According to DD-PBE0 on HSE06 geometries, antisite Ga on the Zn sublattice adjacent to a Zn monovacancy in IGZO (P2/m) (Ga and Zn ordered in rows, charge 0, spin 1/2, about Cs symmetry, nucleus: In with 6 O at 2.14 to 2.22 Å, 3.98 Å from the atom with the most spin) (remark: this charge is never the stable one) has a ¹¹⁵In nuclear quadrupole coupling constant of 155 MHz and a Voronoi atomic spin population ρ of 0.000 electrons.